[r2SCAN with HSE06 band edges] enstatite (MgSiO3), Al dopant on a Si site, site 8c at 0.2 0.03 0.84: (0/−) defect level above the top of the valence band = 1.57 eV, (0/−) defect level below the bottom of the conduction band = 5.20 eV
[DD-RSH-CAM] Ca5Sn2As6 [Pbam, #55], vacant As site, site 4h at 0.07 0.39 0.5 (remark: further charges may be stable): (+/0) defect level above the top of the valence band = 0.84 eV, (+/0) defect level below the bottom of the conduction band = 0.00 eV
[r2SCAN with HSE06 band edges] Ag2Zn3F8 [C2/m], interstitial H: (+/−) defect level above the top of the valence band = 2.90 eV, (+/−) defect level below the bottom of the conduction band = 0.69 eV
[r2SCAN with HSE06 band edges] CuBSe2 [Pna21], Be on B's site: (0/−) defect level above the top of the valence band = 0.07 eV, (0/−) defect level below the bottom of the conduction band = 2.54 eV
[HSE06 hybrid DFT] Ba2SeS [R-3m], Cl on S's site (remark: further charges may be stable): (+/0) defect level above the top of the valence band = 2.87 eV, (+/0) defect level below the bottom of the conduction band = 0.04 eV
[HSE06 hybrid DFT] Si2Se3S [Cm, #8], F dopant on a S site: (+/0) defect level above the top of the valence band = 1.11 eV, (+/0) defect level below the bottom of the conduction band = 1.78 eV, (0/−) defect level above the top of the valence band = 2.01 eV, (0/−) defect level below the bottom of the conduction band = 0.88 eV
[PBE0] beta-Ga2O3 [C2/m], Cl on O's site next to Fe on Ga's site: (+/0) defect level above the top of the valence band = 3.42 eV
[PBE0] α-Al2O3 [R-3c], Mg on Al's site next to interstitial Cu (remark: Mg_Al–Cu_i(+2) can rearrange into a lower defect; Mg_Al–Cu_i can rearrange into a lower defect): (2+/+) defect level above the top of the valence band = 1.59 eV